Simulation summary

P63mc phase of AlN incorporating 1.3×10²¹ P atoms per cm³ in place of 2.78% of its N atoms, periodically doped with neutral impurities, r2SCAN cell parameters from before doping, excluding SOC by r2SCAN (remark: not checked against measurements; the valence band edge is ill-defined) => theoretical mean energy of the in-gap impurity band above the valence band maximum 0.51 eV, theoretical E_bottom(in-gap impurity band) − E_V 0.17 eV, theoretical E_top − E_VBM for the impurity band in the gap 0.76 eV, fractional occupation of the impurity band in the band gap 100 %, proportion of the impurity-induced gap states residing on phosphorus 36 %, weight on the first coordination shell of P of the impurity band (IB) within the bandgap 14 %
4H-SiC (P63mc) doped with selenium to 1.3×10²¹ cm⁻³ (2.78% of the carbon sites), neutral dopants in a periodic supercell, hexagonal site with 4 Si neighbours, lattice fixed at the undoped host's r2SCAN values, site symmetry m, without spin-orbit coupling by r2SCAN (remark: not checked against measurements; another form is close in energy, and other methods may prefer it) => theoretical mean energy of the in-gap impurity band above the valence band maximum 1.95 eV, theoretical E_bottom(in-gap impurity band) − E_V 1.69 eV, theoretical E_top − E_VBM for the impurity band in the gap 2.20 eV, fractional occupation of the impurity band in the band gap 100 %, proportion of the impurity-induced gap states residing on selenium 3 %, weight on the first coordination shell of Se of the impurity band (IB) within the bandgap 24 %
SiGe (F-43m) with S on 3.12% of the Ge sites (7.3×10²⁰ cm⁻³), ordered alloy, periodic array of neutral dopants, at the undoped r2SCAN lattice, site symmetry -43m, no spin-orbit coupling by TASK on r²SCAN geometries (remark: not checked against measurements; another form is close in energy, and other methods may prefer it; its carriers are neither clearly free nor bound) => theoretical mean energy of the in-gap impurity band above the valence band maximum 1.02 eV, theoretical E_bottom(in-gap impurity band) − E_V 0.56 eV, theoretical E_top − E_VBM for the impurity band in the gap 1.21 eV, fractional occupation of the impurity band in the band gap 94 %, proportion of the impurity-induced gap states residing on sulfur 15 %, weight on the first coordination shell of S of the impurity band (IB) within the bandgap 36 %